Calculated properties

NiSnNb2O8 in C2/m, -0.5% (001) biaxial strain by DFT-PBE (remark: doubtful) -> electron band mass 5.55 m0
InAlGa2N3P in Pm, -1% (001) biaxial strain by DFT (r2SCAN) -> atomic volume 14.0 Å³/atom
Mo6PtAl in Pm-3, +0.8% (110) biaxial strain by DFT-PBEsol (remark: doubtful) -> D(E) averaged from about 0.2 eV below to about 0.2 eV above EF 0.611 states/eV per atom
LaYSc2O6 in Cm by vdW-DF-cx -> electron band mass 1.37 m0
ordered AlAs0.5Sb0.5 in R3m by PBE+D3(BJ) -> direction-averaged hole mass mh (harmonic mean) 0.201 m0
IrRuCl6, free-standing 2D crystal, uniaxially strained by +2% along a shortest lattice vector by DFT (r2SCAN) -> electron affinity (EA) 5.78 eV
B2 ZrPd in Pm-3m by optB88-vdW -> atomic volume 18.7 Å³/atom
CuGeO2 in Cmc21, -3% (001) biaxial strain by PBE+D3 -> D(E) averaged from about 0.2 eV below to about 0.2 eV above EF 0.328 states/eV per atom
ordered Hg0.5Zn0.5Te in P-4m2, -1.5% axial strain in the [110] direction by PBE+D4 -> atomic volume 31.8 Å³/atom
ZrSiO4 in P-4m2 by LAK -> electron band mass 0.37 m0
Bi3InSeTe5 in Cm by PET-OMAD-S (machine-learned potential) -> atomic volume 31.6 Å³/atom
cubic SrSnO3 in Pm-3m, P = 10 GPa by MS2 (remark: doubtful) -> direction-averaged hole mass mh (harmonic mean) 1.001 m0
HfS2, free-standing 2D crystal by DFT-PBE -> electron affinity (EA) 5.09 eV
Co4Pd3Ni in Amm2, -1% (001) biaxial strain by EAM (force field) -> atomic volume 12.6 Å³/atom
ordered Hg0.25Cd0.75S0.5Se0.5 in Pmm2 by DFT-PBEsol -> E_form -0.48 eV per atom
Cd2BiAsTe6 in P31m by PET-OMat-S (machine-learned potential) -> E_form -0.08 eV per atom